| compound | symmetry | theory | result |
|---|---|---|---|
| Al2BiP | I-42d | r2SCAN+rVV10 | calculated band-gap energy 1.15 eV |
| Zr5SiSb3(10-10) surface | P63/mcm | r2SCAN+rVV10 | work function φ 4.20 eV |
| Cs2AlHF4 | Pnma | r²SCAN | bulk modulus K 31 GPa |
| InGeSe | R-3m | r2SCAN+rVV10 | volume per atom 27.3 Å3/atom |